Computed values

With r2SCAN+rVV10, we obtain for Ba2ZnAs2 (Ibam) a frequency-pressure slope of the highest phonon mode of 6.5 cm-1/GPa, a Gruneisen parameter of the highest phonon mode of 1.44, a γ_min for phonon modes with ω ≥ 50 cm-1 of 0.2 and a B of 43 GPa. Calculations on lanthanum copper oxyselenide (LaCuOSe) (#129) with r2SCAN yield a Raman shift of the strongest line of 96 cm-1, an area percentage of the strongest Raman peak of 35, an absolute Raman efficiency of the dominant peak of 680 ×10⁻⁹ per cm per sr, a summed Raman efficiency ΣS_i (all peaks) of 2000 ×10⁻⁹ per cm per sr and a Tr(ε∞)/3 of 7.14. Calculations on Yb₄Mg₃H₁₄ (#189) with r2SCAN yield a B of 57 GPa. Calculations on MoTe2 (P-6m2) (at 600 K) with r2SCAN+rVV10 yield a v_median of heat carriers along the axis of smallest κ of 1.2 km s⁻¹ and a median lifetime of heat-carrying phonons along the direction of lowest thermal conductivity of 54 ps. With r2SCAN + SOC, we obtain for electron carriers in Au₂AsP₂ (#12) (remark: The undoped crystal's own electrons and holes change the coefficient by 10 μV/K or more up to 10¹⁹ per cm³ at 300 K, up to 10²⁰ at 600 K and up to 10²⁰ at 900 K, and the second set's often at heavier doping and lower temperature too. Those values hang on the overlap, and on giving electrons and holes the same relaxation time. r2SCAN can close a real gap. HSE06 gives these bands no gap) a highest power factor normalised by the relaxation time at room temperature of 7.3 ×10¹⁰ W/(m K² s), a highest power factor normalised by the relaxation time at 600 K of 24 ×10¹⁰ W/(m K² s) and a highest power factor normalised by the relaxation time at 900 K of 42 ×10¹⁰ W/(m K² s). Calculations on Ir₄Si₅ (#11) (at 300 K) with r2SCAN yield a median mean free path of heat-carrying phonons of 50 nm, a v_median of heat-carrying phonons of 2.5 km s⁻¹ and a median relaxation time τ of the heat carriers of 20 ps. With r2SCAN+U, we obtain for Ba2CrNbO6 (P63/mmc) a mean linear thermal expansivity at 100 K of 5.1 ppm/K, a mean linear thermal expansivity at 200 K of 8.0 ppm/K, a mean linear thermal expansivity at room temperature of 9.4 ppm/K, a mean linear thermal expansivity at 400 K of 10.0 ppm/K, a mean linear thermal expansivity at 500 K of 10.4 ppm/K and a mean linear thermal expansivity at 700 K of 10.7 ppm/K. Calculations on AgGa3As2Se2 (P-4m2) with r2SCAN + SOC (remark: The undoped crystal's own electrons and holes change the coefficient by 10 μV/K or more up to 10¹⁸ per cm³ at 600 K and up to 10¹⁹ at 900 K, and the second set's often at heavier doping and lower temperature too. Those values, of which some even have their sign reversed, hang on the gap, and on giving electrons and holes the same relaxation time. r2SCAN usually makes a gap too narrow. HSE06 gives these bands a gap of 0.87 eV) yield a ratio of a-axis electrical conductivity to relaxation time at room temperature without doping of 0.00061 ×10¹⁸ per Ω m s, a ratio of a-axis electrical conductivity to relaxation time at 600 K without doping of 0.093 ×10¹⁸ per Ω m s, a ratio of a-axis electrical conductivity to relaxation time at 900 K without doping of 0.61 ×10¹⁸ per Ω m s, a σc/τ (undoped, 300 K) of 0.00036 ×10¹⁸ per Ω m s, a σc/τ (undoped, 600 K) of 0.057 ×10¹⁸ per Ω m s and a σc/τ (undoped, 900 K) of 0.38 ×10¹⁸ per Ω m s.